DFT results

Task: estimate the RPBE//PBE0-D3(BJ) result for the gas-phase reaction SiHCl3 → SiCl2 + HCl (remark: the same calculation in ωB97M-V missed its lab check on main-group barriers).
Answer: activation enthalpy of an individual reaction step at 298 K 237.2 kJ mol⁻¹

Task: estimate the RPBE//rev-vdW-DF2 result for the reaction Ru(PF2)(PF3)2* → Ru(PF3)2* + PF2* on Ru(0001) (remark: this method puts whole depositions too far uphill).
Answer: energy change of the surface reaction, each species adsorbed on its own 0.45 eV

Q: What does HSE06 (partly with r2SCAN force constants) + T-matrix and Boltzmann transport give for substitutional Zn on the Si site (ZnSi) in 3C-silicon carbide [F-43m] (q = -2, defect density 1×10²⁰ cm⁻³, RTA at 300 K, without phonon-carrier scattering) (remark: the same calculation in r2SCAN missed its lab check on dopants that give free carriers; the defect's scattering is probably a little low; may not be converged in the phonon mesh)?
A: The phonon frequency at 50% cumulative lattice thermal conductivity is 2.4 THz and the phonon mean free path ℓ at which the normalised accumulated κ is 50% is 1800 nm.

Task: estimate the ωB97M-V//ωB97X-D3(BJ) result for Co(CO)3⁻ formation through loss of neutral NO in DEA to gaseous Co(CO)3(NO) (remark: not checked against measurements; the double hybrid and the other functionals disagree; spin-contaminated).
Answer: thermochemical threshold at 0 K 0.30 eV

Q: What does ωB97M-V//PBE0-D3(BJ) give for the gas-phase reaction Co(CO)3(NO) → Co(CO)3 + NO (remark: not checked against measurements; spin-contaminated)?
A: The enthalpy change for the reaction at 298 K is 151.3 kJ mol⁻¹.

Q: What does DD-PBE0 on HSE06 geometries give for the complex formed by a substitutional In dopant and a substitutional B dopant (InSi–BSi) in Si (silicon) (charge -1, spin 1/2, about C3v symmetry, nucleus: Si with 4 Si at 2.35 to 2.36 Å, 6.25 Å from the atom with the most spin, mean of 3 alike) (remark: the isotropic part lacks core polarization)?
A: The Fermi-contact hyperfine coupling a for silicon-29 is -4.38 MHz and the ²⁹Si anisotropic hyperfine parameter b (with A∥ = a + 2b) is -2.87 MHz.

Task: estimate the r2SCAN+rVV10 result for single Li atom on freestanding monolayer 1H-MoS2 with an O_S substitutional defect in the upper face (at the saddle point for penetration through the sheet).
Answer: signed height from the midplane of the layer, positive above -0.19 angstrom, net atomic charge of Li from Bader analysis 0.80 e, Hirshfeld-partitioned spin magnetization on Li 0.03 μB, N↑ − N↓ 1 μB, shortest Li-O distance 2.04 angstrom and shortest Li-Mo distance 2.12 angstrom

Task: estimate the B3LYP-D4/C-PCM with 12 explicit outer waters result for the monocation [Ag(C2H8N2)(H2O)2]⁺ in water solution (roughly tetrahedral, singlet, ligand bound by 2 amine N; ligand, in any protonation state: ethylenediamine).
Answer: average bond distance between Ag and the amine N of the ligand 2.377 angstrom, average Ag–OH₂ bond length 2.441 angstrom, no. of H-bonds donated to outer H₂O 6 and number of H-bonds accepted from outer-shell waters 2